First-principles data

LAK on r2SCAN geometries run on underdense amorphous InGaZnO₄ of density 4.75 g/cm³, O atom (bonded to 1 In and 2 Zn; 3.48 Å from the defect) at interstitial H (charge +1; as a hydroxyl; nearest metals In at 2.6 Å, In at 2.6 Å, In at 3.0 Å, Ga at 3.0 Å and Zn at 3.3 Å) (remark: such values missed their lab check; a learned potential made the glass) finished: quadrupole coupling C_Q of ¹⁷O = -3.18 MHz